Calculated properties

With rev-vdW-DF2, we obtain for the reaction NiCp(NO)* → Ni(NO)* + (Cp)* on Si-terminated NiSi2(111) precovered with 5.2 CH3 per nm² (1.15 nm² cell) a d(Ni–C) at the transition state for the bond being cleaved of 2.38 angstrom, a transition-state imaginary-mode wavenumber with immobile slab atoms, sign dropped of 94 cm⁻¹, a q_Bader(ads) at the TS of -1.36 e and a ZPE correction to E_a,fwd of -0.03 eV. Calculations on the reaction Ni(tmeda)(C2H4)Cl* → Ni(tmeda)Cl* + C2H4* on Al-terminated NiAl(100) (tmeda: tetramethylethylenediamine) with rev-vdW-DF2 (remark: an earlier saddle may be higher; further bonds break past the saddle) yield a d(Ni–C) at the transition state for the bond being cleaved of 2.69 angstrom, a transition-state imaginary-mode wavenumber with immobile slab atoms, sign dropped of 33 cm⁻¹ and a q_Bader(ads) at the TS of -2.81 e. With rev-vdW-DF2, we obtain for the reaction Ni(EtCp)2* + H* → Ni(EtCp)* + EtCpH* on Ni/Si-terminated NiSi(111) precovered with 2.6 H per nm² (1.54 nm² cell, EtCpH: 1-ethylcyclopentadiene) (remark: the barrier may be too low, as DFT didn't follow the whole path; DFT didn't follow the whole path; the saddle is mainly another motion than the bond's breaking) a d(Ni–C) at the transition state for the bond being cleaved of 2.09 angstrom, a forming C-H bond distance at the TS of 1.11 angstrom, a transition-state imaginary-mode wavenumber with immobile slab atoms, sign dropped of 101 cm⁻¹, a q_Bader(ads) at the TS of -0.76 e and a ZPE correction to E_a,fwd of 0.03 eV.